With DFT (PBEsol), we obtain for Ga3PAsSb in P3m1 an arithmetic mean of the Voigt and Reuss shear moduli of 37.17 GPa, a Hill Young's modulus E$_H$ of 93.69 GPa, a second-order elastic constant C$_{11}$ of 117.9 GPa, a second-order elastic constant C$_{12}$ of 43.26 GPa, a second-order elastic constant C$_{13}$ of 32.25 GPa and a second-order elastic constant C$_{33}$ of 135.4 GPa.